First-principles data

- NaCu2 in Fd-3m, on the lattice of NaPt2: DFT-r2SCAN bulk elastic modulus 31 GPa
- PtPb2 in #140: DFT (LDA) bulk elastic modulus 96 GPa
- zinc blende SnGe: rev-vdW-DF2 bulk elastic modulus 43 GPa
- bcc Mo: PW91 bulk elastic modulus 260 GPa; vs expt.: bulk modulus = 273 GPa (bcc, 298 K)
- GaAl2PAs2 in #119: GFN1-xTB (tight binding) bulk elastic modulus 65 GPa
- CdZnIn4O8 in #216: DFT-PBEsol bulk elastic modulus 145 GPa
- VMoTe2 in #164: MACE-MPA-0 (machine-learned potential) bulk elastic modulus 80 GPa
- LuAg in Pm-3m: DFT-r2SCAN bulk elastic modulus 83 GPa
- rock-salt YSb in Fm-3m, on the lattice of YBi: DFT-PBEsol bulk elastic modulus 52 GPa; vs expt.: unstrained YSb (NaCl type, Fm-3m): bulk modulus = 66 GPa
- BHfN2Cl in #119: DFT-PBEsol bulk elastic modulus 152 GPa
- YP2 in #191: DFT-PBEsol bulk elastic modulus 98 GPa
- Sr2ZrRuO6 in #123: MACE-MPA-0 (machine-learned potential) (remark: not the ground state) bulk elastic modulus 156 GPa
- Fe5Co2Pd3 in #123: EAM (force field) bulk elastic modulus 167 GPa
- LaTiNSe2 in I212121: MACE-MPA-0 (machine-learned potential) bulk elastic modulus 81 GPa
- Al6PNAs4 in Pmm2: PET-OMat-S (machine-learned potential) bulk elastic modulus 77 GPa
- HfTi2Ni2Si3 in Pm: PET-OMat-S (machine-learned potential) bulk elastic modulus 125 GPa